Crystal & Space group & Functional & Remark & Result & expt. \\
\hline
(100)-oriented GaO2H2F surface & P-1, No. 2 & band alignment (HSE06, as a correction to r2SCAN+rVV10) & about 0.6 eV less on a face of like energy & VBO for holes coming from InP (HSE06, most stable face) 4.47 eV & - \\
CoMo2B2 & Immm, No. 71 & r²SCAN & - & formation energy -0.46 eV/atom & - \\
Tl5Ti12C8 & P-6m2, No. 187 & r²SCAN & - & net magnetic moment μ 0.00 μ_B/atom & - \\
Rh & P-62m, No. 189 & r²SCAN & - & shear modulus 105 GPa; Young's modulus (Y) 279 GPa & Rh (fcc, Fm-3m): shear modulus 147 GPa, Young's modulus 386 GPa \\
NiSnO3 & R-3 & r2SCAN+U & - & cell volume per atom 11.2 Å3/atom & - \\
Rh3NiO8 & Immm, No. 71 & r²SCAN & - & net magnetic moment μ 0.30 μ_B/atom & - \\
WSnO4 & Pbcn, No. 60 & HSE & - & calculated lowest direct bandgap 3.35 eV & WSnO4 (β, P213): band gap 2.7 eV (approximate) \\
Co2LuSi2 & I4/mmm, No. 139 & r²SCAN & - & cell volume per atom 13.9 Å3/atom & - \\